Computed values

According to r2SCAN+rVV10, C6H9ClINO (space group P21/c) has a N quadrupolar coupling magnitude of 1.39 MHz, a highest N NQR frequency of 1.26 MHz, an EFG tensor eigenvalue V_zz for I of 113 ×10²¹ V/m², an I quadrupolar asymmetry parameter η_Q of 0.05, an I quadrupolar coupling magnitude of 1886 MHz and a highest I NQR frequency of 566 MHz.